DFT results

| Compound | Symmetry | System | Theory | Remark | Result | experiment |
|---|---|---|---|---|---|---|
| Al2MgAs2 | R-3m | (10-17)-oriented surface | r2SCAN | - | surface energy 0.68 J m⁻² | - |
| Ta16ZrAl7O48 | Fmmm | - | r2SCAN | - | V/N 10.9 A^3/atom | - |
| ZnCdSe2 | P-4m2 | - | r2SCAN+rVV10 | - | ΔEf -0.76 eV per atom | - |
| ZnAlAsSe | I212121 | - | HSE06 | - | theoretical minimum direct energy gap 2.27 eV; ρ 4.42 g cm⁻³ | - |
| alpha-cobalt(II) pyrophosphate | P21/c | - | HSE06 | - | theoretical energy band gap 4.67 eV | - |
| Ta5B6 | Cmmm | - | PBEsol | - | ρ 13.91 g cm⁻³; E_hull (compound itself excluded from the hull) -1 meV per atom; density of states at the Fermi level 0.24 per eV per atom | - |
| MnBa2O3 | C2/c | - | HSE06 | - | theoretical energy band gap 3.52 eV | - |
| Bi2SrO6 | P-31m | - | HSEsol | - | theoretical minimum direct energy gap 3.15 eV; theoretical Eg^SOC 3.05 eV; ρ 7.16 g cm⁻³; E_hull (compound itself excluded from the hull) 26 meV per atom | optical gap 1.93 eV (diffuse reflectance) |
| rhombohedral aluminium carbide | R-3m | start: r²SCAN | G0W0@r2SCAN | - | G0W0-corrected r2SCAN minimum direct band gap 3.12 eV; ΔEg (direct minus fundamental, G0W0 from r²SCAN) 0.71 eV | - |
| tritin tetraoxide (Sn3O4) | P21/c | P atom occupying a Sn lattice site | the study of a defect (r2SCAN+rVV10, against HSE06's band edges) | - | defect formation energy for a midgap Fermi level, minimized over the allowed atomic chemical potentials 1.52 eV | - |
| NbHf7O16 | P1 | - | r2SCAN0 | - | ΔEf -3.74 eV per atom | - |
| La4SiO2 | R-3m | - | r2SCAN | the magnetic order is undecided | maximum on-site magnetic moment 0.10 Bohr magnetons; Js 0.07 T; abs(P(EF)) 3 % | - |
| Cu3SbTe4 | I-42m | - | HSE06+D3 | - | total magnetic moment per atom 0.00 μB per atom | - |
| Mg4Zr | C2/m | (40-1) surface | the study of adsorption in HSE06+D4 (starting from r2SCAN's structures) | - | energy of adsorption of hydrogen from D4-corrected HSE06 -0.70 eV; energy of adsorption of sulfur from D4-corrected HSE06 -2.75 eV; HSE06-D4 adsorption energy of H relative to that of S 2.05 eV | - |
| ZnZr5Sb3 | P63/mcm | (10-10)-oriented surface | r2SCAN | on (10−10), next to Zr | r2SCAN E_act for NH3_ads dissociation 0.75 eV; NH3 dissociation TS energy (r2SCAN) -0.279 eV | - |
| Cu10MgY | R3m | (10-14)-oriented surface | r2SCAN | - | surface energy 1.51 J m⁻² | - |